Simulation summary

| crystal | space group | system | functional | result |
|---|---|---|---|---|
| aluminum nitride | P6_3mc, hexagonal | (10-10) cleavage through a layer of substitutional As on N sites, wurtzite phase, As areal density 1.62 nm⁻² (1 per 4 in-plane primitive cells), neutral supercell, cleavage plane between atomic layers separated by 1.79 Å, mixed Al/N termination on each side, As in the uncleaved crystal | DFT-r2SCAN | Bader charge of As -2.22 e; shortest As-Al distance 2.232 Å; expansion normal to the sheet 0.15 Å |
| zinc-blende GaAs | F-43m | B on Ga's site next to interstitial H, charge +1, atom: As with 1 H at 1.54 Å, 1 B at 2.14 Å and 2 Ga at 2.53 Å, 1.5 Å from the defect | DFT-r2SCAN | Bader charge of As (ground state) -0.11 e; change in the Bader charge of As (from the perfect crystal) 0.56 e |